Calculated properties

Compound  Symmetry  Case  Functional  Remark  Result
Ag2Ga2Te3Se  Fmm2  -  N12  -  average volume per atom 28.8 A^3/atom
ZrCoZn4  Pmma  neutral Zn-on-Co antisite, 24-atom cell, from the pure elements  MS-PBEl  doubtful: it includes the strain energy of another functional's geometry  defect formation energy 0.33 eV
K2O6IBr  R3m  -  r²SCAN  -  computed electronic band gap 3.44 eV
Mg3Ga2Al  -  film with its surfaces parallel to the (010) planes, about 7 Å thick ({001} on the underlying tetragonal axes), with In for the outermost Mg  GGA-PBEsol  -  computed electronic band gap 0.00 eV
Pd2SbTe3  P-3  neutral Te interstitial (Te_i), 36-atom cell, from the pure elements  MS-B86bl  doubtful: it includes the strain energy of another functional's geometry  defect formation energy 1.38 eV
Cs2ThCl6(111)  Fm-3m  6.2 Å film  GGA-PBEsol  -  CBM depth below vacuum 2.13 eV
Sc2Ru12P7  P-6  Cl substituting for P (7-fold site), 1 in 14  GGA-PBEsol  -  ΔE_sub 3.70 eV
Ba3SnN(11-20)  P63/mmc  7.6 Å film  rev-vdW-DF2  doubtful: it includes the strain energy of another functional's geometry  surface energy 0.52 J/m^2
Sc2MnCo3  P-3m1  -  BEEF-vdW  -  magnetic moment 0.76 μB per atom
LaAg4Zn8  C2/m  -  GGA-PBEsol  -  cell parameter a 10.50 Å; length of lattice vector b 8.999 Å; unit cell dimension c 5.407 Å
KAg2VO4  I-42m  (100) surface, 11.6 Å film  LDA  doubtful: it includes the strain energy of another functional's geometry  surface energy 0.50 J/m^2
Hf2Pt2InSb  I-42d  -  GGA-PBEsol  -  average volume per atom 21.0 A^3/atom
MgAsP  Pna21  -  GGA-PBEsol  -  polycrystalline transverse sound velocity 2.535 km s⁻¹; Debye characteristic temperature from elastic data 289.8 K
ordered ZrI0.5Br2.5  Amm2  neutral I antisite on the Br site (IBr) (site 2 of 3), 32-atom cell, from the pure elements  r²SCAN+D3(BJ)+SOC  doubtful: it includes the strain energy of another functional's geometry  defect formation energy 0.62 eV
Zn2In3AlO8  R-3m  neutral Al antisite on the In site (AlIn), 28-atom cell  HSE06  -  computed widest band gap in the vicinity of the Fermi level 3.337 eV; computed E_LUMO − E_HOMO 3.337 eV
NiCo2Se4  I41/amd  S substituting for Se, 1 in 16  r²SCAN  -  cell parameter a 6.924 Å; unit cell dimension c 9.794 Å; mean distance between the dopant and its 4 nearest neighbours 2.247 Å; change in average atomic volume -0.987 %
Ta2Ru(110)  P4/mmm  6.7 Å film  r²SCAN+D3(BJ)  doubtful  density of electronic states g(E) within roughly 0.2 eV on either side of the Fermi level 0.924 states/eV per atom
Ba2Pd6CuP(11-20)  R-3m  13.6 Å film  GGA-PBEsol  -  work function 3.73 eV
Ir2PtGe4  C2/m  -  r²SCAN  -  cell parameter a 12.14 Å; length of lattice vector b 3.655 Å; unit cell dimension c 6.199 Å; density 11.52 g/cc; mean nearest-neighbour distance 2.419 Å; β (conventional cell) 114.2 degrees
Sc4WRu5  P4/mmm  -  PET-MAD-S 1.6 (machine-learned potential)  -  formation energy -0.51 eV per atom
RuPtZnAl  F-43m  neutral Al antisite on the Ru site (AlRu), 32-atom cell  GGA-PBEsol  -  density of electronic states g(E) within roughly 0.4 eV on either side of the Fermi level 0.262 states/eV per atom
Y2Sc2AlN5(100)  C2/m  14.1 Å film  GGA-PBEsol  -  surface energy 2.93 J/m^2
Sn3Ge3Si10  Cm  neutral Sn interstitial, 32-atom cell, from the pure elements  r²SCAN  -  defect formation energy 3.56 eV
Sr2Ir4InSb3  C222  Sb-site Ge (GeSb) (4-fold site), 1 in 9  SOGGA11  -  density of electronic states g(E) within roughly 0.4 eV on either side of the Fermi level 0.555 states/eV per atom